According to WC, α-quartz SiO2 (space group P3221) (+3% uniaxial strain along [1-100]) has a strain energy of 2.009 meV per atom and a σ$_{uniaxial}$ (tensile > 0) of 1.738 GPa.
According to DFT (PBE), NbO$_{9}$Sr$_{3}$Ti$_{2}$ (space group P4/mmm) (-4.5% biaxial strain in the (001) plane) has a strain energy of 67.93 meV per atom and an average in-plane normal stress (+ tensile, − compressive) of -20.84 GPa.
At the AM05 level, copper nitride (space group Pm$\bar{3}$m) (-2.4% uniaxial strain along [001]) shows a strain energy of 6.725 meV per atom and a σ$_{uniaxial}$ (tensile > 0) of -6.902 GPa.
At the MACE-MPA-0 (machine-learned potential) level, α-cobalt (space group P6$_{3}$/mmc) (+2% biaxial strain in the (0001) plane, other dimensions held) shows a strain energy of 11.62 meV per atom and an average in-plane normal stress (+ tensile, − compressive) of 8.012 GPa.
According to SevenNet-l3i5 (machine-learned potential), PtSi$_{2}$Ti (space group Pmn2$_{1}$) (+1.5% biaxial strain in the (001) plane) has a strain energy of 2.995 meV per atom and an average in-plane normal stress (+ tensile, − compressive) of 2.038 GPa.
According to DFT (r2SCAN), CHf$_{3}$N$_{2}$ (space group P2$_{1}$/m) (+2% biaxial strain in the (001) plane) (remark: doubtful) has a strain energy of 15.67 meV per atom.
At the DFT-LDA level, Ag$_{2}$GaInTe$_{4}$ (space group Fmm2) (+1.2% uniaxial strain along [010]) shows a strain energy of 0.515 meV per atom and a σ$_{uniaxial}$ (tensile > 0) of 0.512 GPa.
At the GFN1-xTB (tight binding) level, CN$_{3}$Ti$_{4}$ (space group Pm$\bar{3}$m) (+0.5% uniaxial strain along [110]) shows a strain energy of 0.305 meV per atom and a σ$_{uniaxial}$ (tensile > 0) of 1.484 GPa.
At the PET-OMat-S+D3(BJ) (machine-learned potential) level, GeN$_{4}$Si$_{2}$ (space group Pm) (-2.4% biaxial strain in the (100) plane, other dimensions held) shows a strain energy of 21.17 meV per atom and an average in-plane normal stress (+ tensile, − compressive) of -13.30 GPa.
According to DFT (PBEsol), Mg$_{2}$O$_{5}$Zn$_{3}$ (space group Cm) (-1.2% biaxial strain in the (001) plane) has a strain energy of 1.643 meV per atom and an average in-plane normal stress (+ tensile, − compressive) of -1.722 GPa.
According to DFT (PBE), vacancy-ordered double perovskite cesium hexachlorostannate (-2% biaxial strain in the (110) plane) has a strain energy of 1.422 meV per atom and an average in-plane normal stress (+ tensile, − compressive) of -0.338 GPa.
At the PET-OMat-S (machine-learned potential) level, Sn3Si (space group P3m1) (-1.5% uniaxial strain along [0001]) shows a strain energy of 1.828 meV per atom and a σ$_{uniaxial}$ (tensile > 0) of -1.218 GPa.
According to DFT (r2SCAN), Cd2HgF6 (space group P-3m1) (+3% biaxial strain in the (0001) plane, other dimensions held) (remark: doubtful) has a strain energy of 14.52 meV per atom.
At the PET-OMat-S (machine-learned potential) level, RbFeMo2O8 (space group P-3m1) (+3% uniaxial strain along [1-100]) shows a strain energy of 4.205 meV per atom and a σ$_{uniaxial}$ (tensile > 0) of 2.518 GPa.
At the PW91 level, MoO$_{9}$W$_{2}$ (space group Cmmm) (+1.5% shear strain between [100] and [010]) shows a strain energy of 2.717 meV per atom and a σ$_{shear}$ of 4.110 GPa.
According to MACE-MPA-0 (machine-learned potential), AgI$_{2}$In (space group I4/mcm) (+2% biaxial strain in the (110) plane, other dimensions held) has a strain energy of 3.218 meV per atom and an average in-plane normal stress (+ tensile, − compressive) of 0.697 GPa.
According to PET-OMat-S+D3(BJ) (machine-learned potential), Cd$_{2}$MgTe$_{3}$ (space group P3m1) (+2% biaxial strain in the (0001) plane) has a strain energy of 5.399 meV per atom and an average in-plane normal stress (+ tensile, − compressive) of 1.298 GPa.
According to vdW-DF, Sr3V2O8 (space group R-3m) (-1.2% uniaxial strain along [0001]) has a strain energy of 0.956 meV per atom and a σ$_{uniaxial}$ (tensile > 0) of -1.682 GPa.
According to PET-OMat-S (machine-learned potential), CN$_{2}$Nb$_{4}$Ta$_{2}$ (space group C2) (+1% uniaxial strain along [001], other dimensions held) has a strain energy of 1.645 meV per atom and a σ$_{uniaxial}$ (tensile > 0) of 3.768 GPa.
According to DFT (PBE), tetragonal lead titanate (-1.5% uniaxial strain along [001]) has a strain energy of 0.436 meV per atom and a σ$_{uniaxial}$ (tensile > 0) of -0.401 GPa.
According to PET-MAD-S 1.6 (machine-learned potential), Cu3AsS4 (space group Pmn21) (+1.6% biaxial strain in the (001) plane) has a strain energy of 4.676 meV per atom and an average in-plane normal stress (+ tensile, − compressive) of 2.478 GPa.
At the GFN1-xTB (tight binding) level, SnSi3Ge4 (space group Amm2) (-2% biaxial strain in the (010) plane) shows a strain energy of 7.731 meV per atom and an average in-plane normal stress (+ tensile, − compressive) of -2.545 GPa.
According to PET-OMAD-S (machine-learned potential), HfO$_{7}$TiY$_{2}$ (space group Cm) (+1% biaxial strain in the (100) plane, other dimensions held) has a strain energy of 2.149 meV per atom and an average in-plane normal stress (+ tensile, − compressive) of 2.253 GPa.
At the PET-MAD-S 1.6 (machine-learned potential) level, TiO2-II (space group Pbcn) (+3% biaxial strain in the (010) plane) shows a strain energy of 21.23 meV per atom and an average in-plane normal stress (+ tensile, − compressive) of 11.09 GPa.
At the rigid-ion Morse (force field) level, BaO$_{6}$SrZr$_{2}$ (space group P4/mmm) (-0.8% biaxial strain in the (110) plane) shows a strain energy of 2.026 meV per atom and an average in-plane normal stress (+ tensile, − compressive) of -2.821 GPa.
At the GFN1-xTB (tight binding) level, Ge7Si5 (space group P3m1) (+3% biaxial strain in the (10-10) plane) shows a strain energy of 17.54 meV per atom and an average in-plane normal stress (+ tensile, − compressive) of 3.851 GPa.
According to PET-OMat-S (machine-learned potential), a free-standing 2D crystal of Mo$_{2}$S$_{3}$Se (+2.4% biaxial strain in its plane) has a strain energy of 15.68 meV per atom and a mean in-plane 2D stress (positive = tensile) of 3.358 N/m.
According to PET-OMat-S (machine-learned potential), Ga$_{5}$InN$_{6}$ (space group P3m1) (+3% biaxial strain in the (0001) plane, other dimensions held) has a strain energy of 24.39 meV per atom and an average in-plane normal stress (+ tensile, − compressive) of 9.877 GPa.
According to PET-OMat-S (machine-learned potential), CrPdOSe (space group Pm) (+3% uniaxial strain along [100]) has a strain energy of 3.721 meV per atom and a σ$_{uniaxial}$ (tensile > 0) of 2.256 GPa.
At the MACE-MPA-0 (machine-learned potential) level, NbCo6Ge3Si3 (space group P6mm) (+4.5% shear strain between [0001] and [1-100]) shows a strain energy of 5.411 meV per atom and a σ$_{shear}$ of 3.146 GPa.
According to PET-OMat-S (machine-learned potential), GaIn$_{3}$N$_{4}$ (space group P3m1) (-0.5% biaxial strain in the (0001) plane) has a strain energy of 0.579 meV per atom and an average in-plane normal stress (+ tensile, − compressive) of -1.246 GPa.
According to optB88-vdW, CdHgSSe (space group P3m1) (-2% biaxial strain in the (0001) plane) has a strain energy of 5.512 meV per atom and an average in-plane normal stress (+ tensile, − compressive) of -1.541 GPa.